DFT results

At the optB86b-vdW level, the (1 0 0) face of ZnLiKTe2 [C2/m] (18.0 Å thick) shows an electron affinity of 2.82 eV.

According to PBEsol, the (11-20) face of InScN2 [P3m1] (8.9 Å thick) has an electron affinity of 3.55 eV.

According to HSE06@PBE, the (0 1 0) face of scotlandite (PbSO3) (5.3 Å thick) has an electron affinity of 2.49 eV.

At the r2SCAN level, the (0 0 1) face of Sc4CSn2 [I4/mmm] (7.4 Å thick) shows an electron affinity of 3.49 eV.

At the r2SCAN level, the (0001) face of SiGe [P-6m2] (hydrogen-terminated film, 19.3 Å thick) shows an electron affinity of 3.64 eV.

According to MS0, a (110) surface slab of AuBa2Sb (ca. 12 Å thick, in the ordered crystal's own setting, outermost Sb sites occupied by P) has an electron affinity of 2.15 eV.

According to vdW-DF2, the (0 1 0) face of Hg2Cd3STe4 [P1] (4.5 Å thick) has an electron affinity of 4.14 eV.

According to vdW-DF2, an ultrathin sheet of Pb2CaO2Cl2 [C2/m] (layer count 1) has an electron affinity of 3.26 eV.